[r2SCAN+rVV10] W(110) + (2×1)-O(3-fold hollow) at θ = 1/2, reaction Hf(NMe2)4 → C8H23HfN4* + H* (by C-H scission, on the surface's metal atoms; Hf(NMe2)4 = tetrakis(dimethylamido)hafnium) at a full inhibitor layer of aniline (bound by aniline → C6H6N* + ½ H2; 3.5 per nm²), supercell area of 1.70 nm²: d_TS(C–H), reacting atoms = 1.65 Å, d_TS(H–W), reacting atoms = 1.99 Å, d_TS(C–W), reacting atoms = 3.50 Å